Compound	System	Theory	Remark	Result
(101)-oriented alpha-cristobalite SiO2 with 4.9 Q3 Si-OH surface sites per nm²	band of the symmetric C-H stretch of CH3 bonded to Si (3 modes per cell) at the reacting site before the step O-SiMe3* + AlMe2(OiPr) → O-AlMe(OiPr)* + SiMe4 (earlier: SiMe3(NMe2) binds at O-H and loses NMe2 as HNMe2), supercell cross-section 1.6 nm²	r²SCAN+rVV10	such values missed their lab check in r2SCAN+rVV10	intensity-weighted harmonic frequency ΣI_iω_i/ΣI_i 3008 cm-1; Morse-corrected vibrational frequency 2882 cm-1; harmonic wavenumber with deuterium substituted for hydrogen 2162 cm-1
wurtzite GaN	vacancy–phosphorus defect pair (v_N–P_N), charge +1, C1 symmetry, local vibrational mode: the highest of 3, in a phonon gap	DFT (r2SCAN)	its lab check passed, but had no case like this	ω_harm 476 cm-1
bare Ru(0001)	band of the umbrella of CH3 bonded to Ru and Si (2 modes per cell) at the reacting site after the step SiHMe3 → SiMe3* + H*, 1.0 nm² cell	rev-vdW-DF2	such values missed their lab check in r2SCAN+rVV10; the product may have lower forms	intensity-weighted harmonic frequency ΣI_iω_i/ΣI_i 1271 cm-1
otherwise H-covered Si(110)	band of the bend of GeH bonded to Ge and two Si (2 modes per cell) at the reacting site before the step CH3* + H* → CH4(g) (at two bonded surface atoms (Ge-CH3 and Ge-H)), 1.3 nm² cell	DFT (PBEsol)	-	intensity-weighted harmonic frequency ΣI_iω_i/ΣI_i 545 cm-1
β-Si3N4(0001) with 6.0 NH2/nm² and 6.0 NH/nm²	band of the N-H stretch of hydrogen-bonded NH bonded to Mo and Si (one mode per cell) at the reacting site after the step N-H* + Mo(NtBu)2(NMe2)2 → N-Mo(NtBu)2(NMe2)* + HNMe2, supercell cross-section 1.5 nm²	DFT (PBEsol)	such values missed their lab check in r2SCAN+rVV10; the product may have lower forms	harmonic vibrational wavenumber ν̃ 3142 cm-1